DFT results

Calculations on V_O defect in amorphous In-Ga-Zn oxide, In/Ga/Zn = 1/4/1 with DD-PBE0 (remark: a learned potential made the glass; not checked against measurements) yield a SD over sites of the lowest one-hop vacancy diffusion barrier, charge state +2 of 0.33 eV.
With HISS, we obtain for an O vacancy decorated with two H atoms in amorphous InGaZnO4 quenched at 3 K/ps (remark: a learned potential made the glass; not checked against measurements; in r2SCAN it would probably ionise first at some sites) a std. dev. of the lowest single-hop energy barrier over sites, H migration among metal sites, charge state 0 of 0.39 eV, a standard deviation σ among sites of the smallest one-hop energy barrier for converting two metal-bonded hydrogen atoms into one metal-bonded hydrogen atom and a hydroxyl at charge 0 of 0.52 eV and a std. dev. over sites of the lowest activation energy Ea for forming H2 from two metal–hydrogen bonds in one step (charge 0) of 0.17 eV.